Computed values

1. gaseous GaMe2, name: dimethylgallium: binary-encounter-Bethe (BEB) theory on G0W0 levels//ωB97X-D3(BJ) (remark: not checked against measurements) total cross section for ionization by electron impact at 50 eV 9.88 Å², total cross section for ionization by electron impact at 70 eV 10.3 Å², total cross section for ionization by electron impact at 100 eV 9.87 Å², total cross section for ionization by electron impact at 200 eV 7.86 Å², total cross section for ionization by electron impact at 500 eV 4.78 Å², total cross section for ionization by electron impact at 1000 eV 2.98 Å²
2. HfSiO4 (I41/amd), La on Hf's site next to La on Hf's site, charge 0, spin 1, about C1 symmetry, nucleus: La with 8 O at 2.27 to 2.52 Å, part of the defect, 6.05 Å from the atom with the most spin: HSE06 (remark: the defect's images may have set the spin's place; the isotropic part lacks core polarization) isotropic HFCC for lanthanum-139 -24.0 MHz, axial component T of the ¹³⁹La A-tensor (A∥ = a$_{iso}$ + 2T) 29.4 MHz
3. m-ZrO$_2$, As incorporated on the O sublattice, O_3c site, defect charge +5, As relaxed to an interstitial-like position next to the vacated site: r2SCAN minimum arsenic–oxygen separation within the combined coordination environment of As and its starting site 1.80 Å, As–O bond-stretching force constant (closest O atom among the neighbours of As and of its original site) 14.8 eV/Å², 2nd shortest As–O distance, counting neighbors of As and of its unrelaxed position 1.82 Å, As–O stretching force constant for the 2nd nearest O atom among the neighbors of As and of its initial site 13.3 eV/Å², distance r(As–O) to the 3rd nearest of the O atoms adjacent to As or to its site before relaxation 1.90 Å, As–O stretching force constant for the 3rd nearest O among the neighbors of As and of its initial site 5.3 eV/Å²
4. non-crystalline In-Ga oxide of metal composition In:Ga = 1:5, O atom (bonded to 3 Ga; 3.14 Å from the defect) at interstitial H (charge -1; as a hydroxyl; nearest metals Ga at 2.4 Å, Ga at 2.7 Å, In at 2.7 Å, Ga at 2.8 Å and In at 3.2 Å): HSE06 on r2SCAN geometries (remark: such values missed their lab check; a learned potential made the glass; it may ionize in a larger cell; metals trap two of the electrons, and in HSE06 such forms are almost never as stable as charge +1) nuclear quadrupole coupling constant C_Q of ¹⁷O 4.46 MHz
5. wz-AlN:Zn,Si with 16.7% Zn and 16.7% Si as percentages of all cation sites, (0001)-oriented film at 0% epitaxial strain, biaxial, one Al$_{32}$Zn$_8$Si$_8$N$_{48}$ special quasirandom structure, uniform switching through the hexagonal layered (h-BN-type) phase: LDA (remark: the same calculation in r2SCAN+rVV10 missed its lab check; real films switch at far lower fields) intrinsic coercive field from max. dE/dP along the path, forward switching 40.0 MV/cm, intrinsic coercive field for backward switching, from the steepest slope of the energy path 40.4 MV/cm
6. amorphous Ga-Zn oxide (Ga:Zn = 5:1), O atom (bonded to 3 Ga; 3.32 Å from the defect) at an O vacancy (charge 0; the missing O was bonded to 2 Ga and 1 Zn; nearest metals Zn at 1.6 Å, Ga at 1.7 Å, Ga at 1.7 Å, Ga at 3.2 Å and Ga at 3.7 Å): HSE06 on r2SCAN geometries (remark: such values missed their lab check; a learned potential made the glass) nuclear quadrupole coupling constant C_Q of ¹⁷O 5.00 MHz
7. shorted capacitor of wurtzite Al0.67Sc0.33N (0001) on Pt(111) and under Hf-ended HfN(111), 8 cation planes thick, ordered alloy with zigzag chains of the rarer cation, fcc Pt and rock-salt HfN strained to fit the film, abrupt single-domain model, at the top electrode: spin-polarized r2SCAN+rVV10 on geometries relaxed without spin (remark: the same calculation in r2SCAN+rVV10 missed its lab check; includes any change in the interface's bonding) change in electron barrier height on polarisation reversal (pointing away from the electrode minus towards it) 0.56 eV
8. non-crystalline In–Ga–Zn oxide with [In]:[Ga]:[Zn] = 1:2:1, Ga atom (bonded to 5 O; to 4 O without the defect; 2.51 Å from the defect) at interstitial H (charge +1; as a hydroxyl; nearest metals Ga at 2.5 Å, Ga at 2.5 Å, Zn at 2.9 Å, In at 3.0 Å and In at 3.9 Å): LAK on r2SCAN geometries (remark: such values missed their lab check; a learned potential made the glass; the sign means little, as η is near 1) C_Q(⁷¹Ga) -20.6 MHz